DFT results

- tetragonal Ca4InO5 in I4/m, no. 87: DFT (r2SCAN) bulk modulus 117 GPa